DFT results

* interstitial H in a non-crystalline In-Al-Zn mixed oxide (In:Al:Zn = 3:1:2 by moles of metal), charge state q = -1, hydroxyl with r(O–Zn) = 2.02, 2.05 Å, r(O–In) = 2.24 Å and r(H···O) = 1.79 Å to the next O: r2SCAN meta-GGA (remark: a learned potential made the glass; this method's wavenumbers just missed their lab check) harmonic O-H stretching frequency 3214 cm-1, O–H bond distance 0.992 Å, H Bader charge 0.61 e
* Ta(110) clean surface, reaction WCl5 → WCl4* + Cl* (dissociative adsorption), surface cell area 1.23 nm²: r²SCAN+rVV10 (remark: not checked against measurements) adsorption energy before reaction (negative if bound) -7.94 eV, energy of reaction from isolated reactants to product, at the best site identified -8.78 eV
* otherwise clean AlN(101̄0), reaction Zn(C2H5)2(g) + NH2* → NH(ZnC2H5)* + C2H6(g) (exchange with a surface group; the two bonds swap partners) at a surface Al atom, H* on a neighboring N, 1.23 nm² periodic cell: r²SCAN+rVV10 (remark: the saddle covers only a later part of the step) surface-normal dipole of the simulation cell at the TS minus that of the surface before reaction (positive outwards) 0.17 e Å
* cleavage of SiH₃Cl* into SiH₃* and Cl* on CsCl-structured RuSi(110) with Ru/Si termination and 12.3 preadsorbed F per nm², 0.97 nm² surface supercell: RPBE//rev-vdW-DF2 (remark: not checked against measurements; the surface itself rearranges; the layer rearranges into a lower form than its reference; an adsorbed state may be short-lived; it may split as it lands; the layer has a lower arrangement that the search missed; may include a further rebuilding of the surface) reaction energy for separately adsorbed reactants and products 0.97 eV